First-principles data

[DFT-r2SCAN] tetragonal Y2ZrIn3 [P4/mmm]: EFG Vzz (Y) = -0.08 ×10²¹ V/m², yttrium electric field gradient (EFG) asymmetry parameter = 0.00, EFG Vzz (Zr) = 4.61 ×10²¹ V/m², zirconium electric field gradient (EFG) asymmetry parameter = 0.00, magnitude of CQ(Zr) = 19.6 MHz, highest NQR transition frequency for Zr = 5.88 MHz
[DFT-r2SCAN] hexagonal Ca3Cu8Sn4 [P63mc]: EFG Vzz (Ca) = -1.25 ×10²¹ V/m², calcium electric field gradient (EFG) asymmetry parameter = 0.49, magnitude of CQ(Ca) = 1.23 MHz, highest NQR transition frequency for Ca = 0.257 MHz
[DFT-r2SCAN] Y2ScAu [Imm2]: EFG Vzz (Sc) = 3.99 ×10²¹ V/m², scandium electric field gradient (EFG) asymmetry parameter = 0.13, magnitude of CQ(Sc) = 21.2 MHz, highest NQR transition frequency for Sc = 4.54 MHz
[DFT-r2SCAN] La2Ir3AuSn4 [P-4m2]: EFG Vzz (La) = 6.16 ×10²¹ V/m², lanthanum electric field gradient (EFG) asymmetry parameter = 0.49, magnitude of CQ(La) = 30.7 MHz, highest NQR transition frequency for La = 6.41 MHz
[r2SCAN+rVV10] trigonal LiYCdBr6 [P-31c]: EFG Vzz (Li) = -0.013 ×10²¹ V/m², lithium electric field gradient (EFG) asymmetry parameter = 0.00, magnitude of CQ(Li) = 0.012 MHz, highest NQR transition frequency for Li = 0.006 MHz, EFG Vzz (Y) = 0.23 ×10²¹ V/m², yttrium electric field gradient (EFG) asymmetry parameter = 0.00
[r2SCAN+rVV10] Ba3YSb3 [C2/c]: EFG Vzz (Y) = 3.40 ×10²¹ V/m², yttrium electric field gradient (EFG) asymmetry parameter = 0.07
[r2SCAN+rVV10] trigonal KTlTaBr6 [P-31c]: EFG Vzz (K) = 0.70 ×10²¹ V/m², potassium electric field gradient (EFG) asymmetry parameter = 0.46, magnitude of CQ(K) = 1.02 MHz, highest NQR transition frequency for K = 0.528 MHz, EFG Vzz (Tl) = 7.20 ×10²¹ V/m², thallium electric field gradient (EFG) asymmetry parameter = 0.22
[DFT-r2SCAN] tetragonal Sr2Ag4AuZn3 [P-4m2]: EFG Vzz (Sr) = 0.48 ×10²¹ V/m², strontium electric field gradient (EFG) asymmetry parameter = 0.20, magnitude of CQ(Sr) = 3.58 MHz, highest NQR transition frequency for Sr = 0.594 MHz